- polar orthorhombic (Pca21) Hf0.5Zr0.5O2 with Y on 3.12% of the cation sites, Gd on 3.12% of the cation sites and compensating vacancies on 1.56% of the O sites, stress-free, one quasi-random Hf15Zr15YGdO63 cell, uniform polarization reversal with oxygen crossing the cation planes, through Pbcm: r²SCAN+rVV10 (remark: not checked against measurements) switching barrier 144.0 meV per formula unit, energy of the reversed state relative to the start, with the dopants left in place 3.4 meV per formula unit, spontaneous polarization (half the charge switched along c) 66.1 μC/cm²
- O at the coincidence interface of Ir(111) with two sheets of graphene, most stable site, one solute atom per 0.83 nm², matched at 13:16 surface cells, rotated by 13.9°, graphene strained by -0.5% and -0.5%: r²SCAN+rVV10 (remark: an idealized interface, with no sites tried inside the graphene) shortest O-Ir distance from the solute 2.01 Å, shortest O-C distance from the solute 2.46 Å, Bader charge of the O solute -0.86 e, Voronoi volume of the O solute 13.7 Å³
- Al-doped tetragonal (P42/nmc) Hf<sub>0.5</sub>Zr<sub>0.5</sub>O<sub>2</sub> with Al on 6.25% of cation sites and compensating vacancies on 1.56% of O sites, polar-phase (001) in-plane lattice, ε<sub>∥</sub> = +1%, this phase in its lowest-energy epitaxial orientation, single quasirandom Hf<sub>15</sub>Zr<sub>15</sub>Al<sub>2</sub>O<sub>63</sub> supercell: r²SCAN+rVV10 (remark: the tetragonal cell is distorted, and is tetragonal only on average) volume per cation site 33.85 Å³, mean in-plane stress (positive if tensile) 2.1 GPa
- fluorite-type cobalt disilicide, As<sub>Si</sub>: r2SCAN (remark: not checked against measurements) relaxation volume 2.8 Å³, slope of the formation energy with tensile biaxial strain in the (001) plane -28 meV/%, slope of the formation energy with tensile strain under uniaxial stress along [100] -9 meV/%
- amorphous Ga-Zn oxide (Ga:Zn = 5:1), O atom (neighbours Ga at 1.84 Å (which has 4 O), Ga at 1.89 Å (3 O), Ga at 1.94 Å (5 O); 2.78 Å from the defect) at an O vacancy (charge +1; the missing O was bonded to 3 Ga; nearest metals Ga at 1.6 Å, Ga at 2.3 Å, Ga at 2.5 Å, Ga at 2.9 Å and Ga at 3.3 Å): r2SCAN (remark: not checked against measurements; a learned potential made the glass; it may ionize in a larger cell; this form is never the stable one in HSE06) isotropic ¹⁷O hyperfine coupling -70.6 MHz, principal ¹⁷O hyperfine value (smallest in size) -64.4 MHz, principal ¹⁷O hyperfine value (middle in size) -64.7 MHz, principal ¹⁷O hyperfine value (largest in size) -82.7 MHz
- amorphous InGaZnO4 of low density (5.53 g/cm³), Ga atom (with a share of the trapped electrons; neighbours O at 1.86, 1.91 and 1.91 Å; nearest metal Zn at 2.49 Å; 1.87 Å from the defect) at an O vacancy (charge 0; the missing O was bonded to 1 Ga and 2 Zn; nearest metals Zn at 1.7 Å, Ga at 1.9 Å, Zn at 2.5 Å, Zn at 3.3 Å and Ga at 3.8 Å): r2SCAN (remark: a learned potential made the glass; it may ionize in a larger cell) gain of s electrons in the atom's sphere (relative to the same atom without the defect) 0.10
- the reaction CH3NHC* → CH3NC* + H* on Ir(111): rev-vdW-DF2 (remark: not checked against measurements) reaction energy (each species adsorbed separately) 0.41 eV
- one Ni atom on free-standing pristine monolayer InSe: rev-vdW-DF2 on r²SCAN+rVV10 geometries (remark: the same calculation in r2SCAN+rVV10 missed its lab check) binding energy (at its deepest site, against the free atom, positive if bound) 3.93 eV, energy relative to the free atom (at the transition state for passing through) -2.63 eV